DFT results

At the HSE06-D3(BJ)//r²SCAN+rVV10 level, the etch step (*O)2SiF2 + HF(g) + H2O(g) → (*O)SiF3 + *OH + H2O(g) (HF breaking the Si-O back bond, with H2O as the proton's relay) on amorphous SiO2 slab with an areal density of 4.1 OH per nm² (Si site with initial d(Si–F) = 1.58, 1.58 Å and d(Si–O) = 1.59, 1.61 Å, 1.45 nm² supercell) (remark: r2SCAN+rVV10 missed its lab check on barriers; a better way to the gas may need less; one patch of a glass that a learned potential made; one site of one small amorphous model; the reference surface relaxed to a lower form; the surface is metastable, as it has a lower form) shows an effective barrier including desorption, defined as the largest rise from any state to a later state of 0.90 eV.
At the r²SCAN+rVV10 on rescaled rev-vdW-DF2 geometries level, inward diffusion of C at the stepped Mo(321) surface (1.8 C atoms/nm², from its most stable site up to 2.15 Å deep to that 2.15 to 4.3 Å deep) shows an overall activation barrier Ea (not ZPE-corrected) of 2.07 eV.